Simulation summary

Compound & System & Functional & Remark & Binding energy of the reactant on the surface before reaction (negative if bound) [eV] & Energy of reaction, separated reactants to product [eV] \\
\hline
Si(100)-(2×1), with one H on each dimer atom & etch step (*Si)2(*SiH)SiH + HBr(g) → (*Si)2SiHBr + *SiH2 (HBr breaking the Si-Si dimer bond), 1.18 nm² cell & rev-vdW-DF2//r²SCAN+rVV10 & not checked against measurements & -0.13 & -0.92 \\
amorphous SiO$_2$ surface with 4.1 OH nm⁻² & etch step (*O)3Si(OH) + HCl(g) → (*O)2SiCl(OH) + *OH (HCl breaking the Si-O back bond), reactant-state bonds at one Si centre: r(Si–O) = 1.59/1.61/1.64/1.65 Å, cell area = 1.45 nm² & ωB97M-V//r²SCAN+rVV10 with a CCSD(T) cluster correction & not checked against measurements; one patch of a glass that a learned potential made; one site of one small amorphous model; the surface is metastable, as it has a lower form & -0.39 & 0.62 \\